Simulation summary

SnTe, sheet, +1.5% uniaxial strain in its plane, at right angles to a shortest lattice vector, other dimensions held | GGA-PBEsol | E(ε) − E(0) 1.680 meV per atom | uniaxial stress (tension positive) 0.713 N/m
chalcopyrite copper gallium diselenide in I-42d, -0.5% uniaxial strain along [110] | GGA-PBEsol | E(ε) − E(0) 0.143 meV per atom | uniaxial stress σ (positive in tension) -0.431 GPa
TiNbSi4 in F222, +1.5% biaxial strain in the (100) plane, other dimensions held | MACE-MPA-0 (machine-learned potential) | E(ε) − E(0) 9.012 meV per atom | ⟨σ∥⟩ (tension positive) 6.355 GPa
AgAlSSe in R3m, +1.5% biaxial strain in the (0001) plane | revPBE+D3(BJ) | E(ε) − E(0) 1.875 meV per atom | ⟨σ∥⟩ (tension positive) 0.904 GPa
defect chalcopyrite HgAl2Se4, -3% biaxial strain in the (110) plane | MACE-MPA-0 (machine-learned potential) | E(ε) − E(0) 11.07 meV per atom | ⟨σ∥⟩ (tension positive) -2.199 GPa
HgZn4S3Se2 in Cm, +1% biaxial strain in the (0001) plane | GGA-PBEsol | E(ε) − E(0) 1.477 meV per atom | ⟨σ∥⟩ (tension positive) 1.188 GPa
BaSrTi2O6 (BST50) in Amm2, +3% uniaxial strain along [010], other dimensions held | rigid-ion Morse (force field) (remark: doubtful) | E(ε) − E(0) 7.442 meV per atom | uniaxial stress σ (positive in tension) 6.083 GPa
In2Ga4ScAlSe12 in P1, +1.5% biaxial strain in the (010) plane | GGA-PBE (remark: doubtful: it includes the strain energy of another functional's geometry) | E(ε) − E(0) -3.041 meV per atom